Simulation summary

## ZrHf3TaCo in No. 44
r2SCAN results
remark: doubtful
V/N: 20 A^3/atom

## TiGa6 in No. 194, Ti-site Mg, 1 out of 6
PBEsol results
D(E) averaged from about 0.4 eV below to about 0.4 eV above E_F: 0.372 states/eV per atom

## W4Mn in No. 87
SevenNet-0 (machine-learned potential) results
elastic stiffness constant C44: 50.11 GPa
ν_VRH: 0.430
longitudinal wave speed c_L in a polycrystal: 4.544 km s⁻¹
transverse acoustic velocity v_T in polycrystalline form: 1.589 km s⁻¹
θ_D from elastic constants: 216.4 K

## SrZn2AlSi in I4mm, neutral Al vacancy, 25-atom cell, from the pure elements
HSE06 results
remark: doubtful: it includes the strain energy of another functional's geometry
energy of formation: 1.3 eV

## TlBr2I in No. 194, I-site Te, 1 out of 8
LDA results
calculated largest energy gap near the Fermi level: 0.738 eV
calculated electronic gap between occupied and empty levels: 0.000 eV

## Y2Ge5 in No. 59, (100) face, 9.7-Å-thick slab
PBEsol results
surface formation energy: 1.2 J/m^2

## IrBiO4 in No. 2, neutral Bi vacancy, 36-atom supercell, referenced to the pure elements
HSE06 results
remark: doubtful: it includes the strain energy of another functional's geometry
energy of formation: 6.1 eV

## Hf2Ta2S4TeSe3, sheet
PBEsol results
D(E) averaged from about 0.4 eV below to about 0.4 eV above E_F: 0.371 states/eV per atom
enthalpy of mixing from the two-dimensional end members HfTaS2Se2 and HfTaS2Te2 of the same structure type: 2.277 meV/atom

## K2AgVS4 in No. 70, (010) face, 12.8-Å-thick slab
PBEsol results
VBM depth below vacuum: 4.8 eV

## RhNiP in P4/nmm, Au substituting for Ni, 1 in 8
LDA results
D(E) averaged from about 0.4 eV below to about 0.4 eV above E_F: 0.260 states/eV per atom

## Mg2Zn2S3Te in Cm
PET-MAD-S 1.6 (machine-learned potential) results
remark: without LO-TO splitting
highest-frequency Γ mode without LO–TO splitting: 366 cm^-1

## CaNiCu4 in No. 187
PET-OMat-S (machine-learned potential) results
B_0: 101 GPa

## Ni4AgIn in No. 216, neutral In vacancy, 24-atom supercell, referenced to the pure elements
SOGGA results
remark: not the ground state; doubtful: it includes the strain energy of another functional's geometry
energy of formation: 3.2 eV

## Mn3Ru2CoAs3 in No. 38
r2SCAN results
V/N: 14 A^3/atom

## Hf3VAl2C2 in No. 156, neutral vanadium vacancy, 32 atoms per supercell
vdW-DF-cx results
D(E) averaged from about 0.4 eV below to about 0.4 eV above E_F: 0.424 states/eV per atom

## Co2HfSi2 in No. 139, Co-site Fe, 1 out of 10
mBEEF results
remark: doubtful: it includes the strain energy of another functional's geometry
energy of substitution: 0.4 eV